Relaxed structures from a DFT study of MoOBr adsorbed on Si-terminated Mo5Si3(110)

They can include metastable forms and reference structures, such as a clean host or a free molecule. Learned potentials proposed many of the starting structures, and made any amorphous part.

A slab (BrMo31OSi24), relaxed in rev-vdW-DF2 with the first 21 atoms held:
57
Lattice="10.0396 0 0 -0.743 10.012 0 0 0 22.5" pbc="T T F"
Si 9.141 0.834 6
Si 7.344 2.503 6
Si 5.547 4.172 6
Si 3.75 5.84 6
Si 1.953 7.509 6
Si 0.156 9.178 6
Mo 6.842 0.161 7.01
Mo 1.4 1.508 7.01
Mo 3.248 3.498 7.01
Mo 7.846 4.845 7.01
Mo -0.346 6.835 7.01
Mo 4.251 8.183 7.01
Si 4.121 0.834 7.129
Si 0.527 4.172 7.129
Si 6.973 7.509 7.129
Mo 8.93 2.409 8.058
Mo 5.758 2.597 8.058
Mo 5.335 5.746 8.058
Mo 2.164 5.935 8.058
Mo 1.741 9.083 8.058
Mo 8.61 9.272 8.058
Mo 5.007 0.005 9.425
Si 0.781 0.826 9.383
Si 7.458 0.831 9.37
Mo 3.247 1.65 9.445
Mo 1.439 3.321 9.359
Si 3.867 4.177 9.418
Si 7.212 4.184 9.415
Mo -0.363 4.995 9.428
Si 0.292 7.488 9.402
Si 3.623 7.514 9.376
Mo 6.092 8.327 9.427
Mo 7.859 6.68 9.453
Mo 8.897 2.373 10.748
Mo 5.734 2.61 10.744
Mo 2.204 5.937 10.74
Mo 1.71 9.111 10.747
Mo 8.604 9.253 10.729
Mo 5.36 5.742 10.775
Si 0.585 3.982 11.561
Mo 6.835 0.159 11.73
Mo 4.246 8.169 11.736
Si 4.171 0.782 11.804
Mo 1.406 1.452 11.815
Mo -0.397 6.861 11.831
Si 6.923 7.559 11.819
Mo 3.252 3.439 11.895
Mo 7.894 4.853 11.897
Si 9.108 0.789 12.785
Si 7.335 2.469 12.777
Si 5.577 4.174 12.809
Si 1.996 7.561 12.815
Si 0.129 9.163 12.835
Si 3.763 5.884 12.893
O 9.265 5.522 13.307
Mo 1.363 5.231 13.375
Br 2.119 2.745 14.182

A slab (BrMo31OSi24), relaxed in rev-vdW-DF2 with the first 21 atoms held:
57
Lattice="10.0396 0 0 -0.743 10.012 0 0 0 22.5" pbc="T T F"
Si 9.141 0.834 6
Si 7.344 2.503 6
Si 5.547 4.172 6
Si 3.75 5.84 6
Si 1.953 7.509 6
Si 0.156 9.178 6
Mo 6.842 0.161 7.01
Mo 1.4 1.508 7.01
Mo 3.248 3.498 7.01
Mo 7.846 4.845 7.01
Mo -0.346 6.835 7.01
Mo 4.251 8.183 7.01
Si 4.121 0.834 7.129
Si 0.527 4.172 7.129
Si 6.973 7.509 7.129
Mo 8.93 2.409 8.058
Mo 5.758 2.597 8.058
Mo 5.335 5.746 8.058
Mo 2.164 5.935 8.058
Mo 1.741 9.083 8.058
Mo 8.61 9.272 8.058
Mo 4.995 0.013 9.429
Si 0.769 0.829 9.374
Si 7.472 0.825 9.381
Mo 3.236 1.651 9.426
Mo 1.406 3.346 9.414
Si 3.859 4.172 9.374
Si 7.225 4.168 9.384
Mo -0.362 4.995 9.439
Mo 7.856 6.679 9.449
Si 0.274 7.519 9.376
Si 3.61 7.506 9.374
Mo 6.077 8.331 9.418
Mo 8.912 2.442 10.742
Mo 5.753 2.582 10.716
Mo 5.341 5.729 10.732
Mo 2.117 5.935 10.743
Mo 8.617 9.238 10.722
Mo 1.757 9.089 10.757
Mo 6.845 0.153 11.742
Mo 1.417 1.507 11.715
Mo 3.252 3.495 11.725
Mo 4.219 8.207 11.715
Si 4.126 0.837 11.85
Si 0.577 4.112 11.795
Mo 7.855 4.825 11.829
Mo -0.325 6.774 11.782
Si 6.841 7.525 11.767
Si 9.211 0.899 12.806
Si 7.298 2.469 12.797
Si 5.516 4.153 12.771
Si 3.74 5.836 12.751
Si 1.972 7.512 12.814
Si 0.184 9.222 12.879
Mo 7.845 8.681 13.731
Br 8.673 6.09 14.107
O 7.135 8.85 15.265

A slab (BrMo31OSi24), relaxed in rev-vdW-DF2 with the first 21 atoms held:
57
Lattice="10.0396 0 0 -0.743 10.012 0 0 0 22.5" pbc="T T F"
Si 9.141 0.834 6
Si 7.344 2.503 6
Si 5.547 4.172 6
Si 3.75 5.84 6
Si 1.953 7.509 6
Si 0.156 9.178 6
Mo 6.842 0.161 7.01
Mo 1.4 1.508 7.01
Mo 3.248 3.498 7.01
Mo 7.846 4.845 7.01
Mo -0.346 6.835 7.01
Mo 4.251 8.183 7.01
Si 4.121 0.834 7.129
Si 0.527 4.172 7.129
Si 6.973 7.509 7.129
Mo 8.93 2.409 8.058
Mo 5.758 2.597 8.058
Mo 5.335 5.746 8.058
Mo 2.164 5.935 8.058
Mo 1.741 9.083 8.058
Mo 8.61 9.272 8.058
Si 7.472 0.831 9.389
Si 0.766 0.851 9.402
Mo 1.417 3.341 9.442
Si 3.865 4.16 9.376
Si 7.21 4.159 9.379
Mo -0.351 4.988 9.42
Mo 7.86 6.675 9.429
Si 0.286 7.51 9.378
Si 3.636 7.49 9.364
Mo 6.109 8.312 9.429
Mo 4.285 9.998 9.378
Mo 3.245 1.636 9.498
Mo 5.702 2.565 10.725
Mo 5.315 5.725 10.729
Mo 2.156 5.929 10.736
Mo 8.622 9.271 10.733
Mo 8.929 2.41 10.767
Mo 1.754 9.104 10.754
Si 4.324 0.549 11.742
Mo 7.849 4.834 11.728
Mo -0.349 6.833 11.731
Mo 4.288 8.082 11.711
Mo 6.915 0.114 11.755
Mo 3.196 3.562 11.807
Si 0.469 4.225 11.799
Si 6.988 7.487 11.844
Mo 1.401 1.498 11.858
Si 9.157 0.813 12.81
Si 7.296 2.501 12.834
Si 5.604 4.218 12.825
Si 3.737 5.847 12.83
Si 1.955 7.505 12.777
Si 0.17 9.14 12.778
O 2.823 2.195 13.201
Mo 4.894 1.979 13.56
Br 4.932 1.173 15.844
